Calculated properties

crystal, case, method, remark, result
the reaction Si3H8* → SiH3SiH2* + SiH3* on Si-terminated tetragonal MoSi2(112) precovered with 9.7 CO per nm², 1.24 nm² cell, harmonic transition-state theory on RPBE//rev-vdW-DF2, "the surface itself rearranges; the layer rearranges into a lower form than its reference; the layer has a lower arrangement that the search missed; counts from the reactant's rearranged layer; may include a further rebuilding of the surface; only an estimate, as no saddle converged; the reactant is unbound in this method, so this means little", log10 k_fwd (s⁻¹) at 200 °C -13.8; log10 k_fwd (s⁻¹) at 300 °C -8.8; log10 k_fwd (s⁻¹) at 400 °C -5.3
Rh(CH2CHCH2)(CH2CHCH)(ads) → Rh(CH2CHCH2)(ads) + CH2CHCH(ads) on Rh(100), -, harmonic transition-state theory on rev-vdW-DF2, this method missed its lab check on barriers, log10 k_fwd (s⁻¹) at 200 °C 10.2; log10 k_fwd (s⁻¹) at 300 °C 10.6; log10 k_fwd (s⁻¹) at 400 °C 11.0; log10 of the backward rate constant in site⁻¹ s⁻¹ at 300 °C and unit coverages 10.8
reaction Ru(acac)2(CO)2* → Ru(acac)2(CO)* + CO* on Al-terminated RuAl(100) precovered with 4.3 C2H5 per nm², "1.61 nm² cell, acac: acetylacetonate", harmonic transition-state theory on optB88-vdW//rev-vdW-DF2, "the same calculation in rev-vdW-DF2 missed its lab check on clean surfaces' barriers; may be too fast, as any rise to the separated fragments isn't counted", "log10 k_fwd (s⁻¹) at 200 °C -10.1; log10 k_fwd (s⁻¹) at 300 °C -6.1; log10 k_fwd (s⁻¹) at 400 °C -3.3; log10(s_r) at 300 °C, with s_r the reactive sticking coefficient without blocking by the layer -11.4"
bond scission of adsorbed CH2C(C)OH that gives CHC(C)OH* and H* on iridium (100), -, harmonic transition-state theory on optB88-vdW//rev-vdW-DF2, the same calculation in rev-vdW-DF2 missed its lab check on barriers, log10 k_fwd (s⁻¹) at 200 °C 7.8; log10 k_fwd (s⁻¹) at 300 °C 8.6; log10 k_fwd (s⁻¹) at 400 °C 9.2; log10 of the backward rate constant in site⁻¹ s⁻¹ at 300 °C and unit coverages 5.6
surface reaction N2H4(ads) → 2 NH2(ads) on Mo(110) with 2.3 EtCp per nm² coadsorbed, 1.75 nm² surface supercell, harmonic transition-state theory on rev-vdW-DF2, this method missed its lab check on clean surfaces' barriers, log10 k_fwd (s⁻¹) at 200 °C 10.7; log10 k_fwd (s⁻¹) at 300 °C 11.2; log10 k_fwd (s⁻¹) at 400 °C 11.5; log10 of the backward rate constant in site⁻¹ s⁻¹ at 300 °C and unit coverages -14.0
HI* dissociation into H* and I* on CH2CHCHCH2-covered Ru(0001) (CH2CHCHCH2 coverage 2.0 nm⁻²), 1.02 nm² surface supercell, harmonic transition-state theory on optB88-vdW//rev-vdW-DF2, the same calculation in rev-vdW-DF2 missed its lab check on clean surfaces' barriers, log10 k_fwd (s⁻¹) at 200 °C 11.1; log10 k_fwd (s⁻¹) at 300 °C 11.4; log10 k_fwd (s⁻¹) at 400 °C 11.6; log10 of the backward rate constant in site⁻¹ s⁻¹ at 300 °C and unit coverages -9.0
reaction CoCp2* → Co(Cp)* + (Cp)* on Co/Si-terminated CoSi(100) precovered with 20.5 Co per nm², 1.56 nm² surface supercell, harmonic transition-state theory on RPBE//rev-vdW-DF2, "may include the slab's own magnetism; it may split as it lands; the path may rise further; only an estimate, as no saddle converged; may be too fast, as any rise to the separated fragments isn't counted", log10 k_fwd (s⁻¹) at 200 °C -3.1; log10 k_fwd (s⁻¹) at 300 °C -0.4; log10 k_fwd (s⁻¹) at 400 °C 1.5
reaction NiCp2* → Ni(Cp)* + (Cp)* on Ni/Si-terminated NiSi(111) precovered with 5.2 CH3 per nm², 1.54 nm² surface supercell, harmonic transition-state theory on RPBE//rev-vdW-DF2, "a lower path, on which other bonds change too, may exist; DFT didn't follow the whole path; the saddle is mainly another motion than the bond's breaking; may be too fast, as any rise to the separated fragments isn't counted; the reactant is unbound in this method, so this means little", log10 k_fwd (s⁻¹) at 200 °C -14.1; log10 k_fwd (s⁻¹) at 300 °C -9.4; log10 k_fwd (s⁻¹) at 400 °C -6.1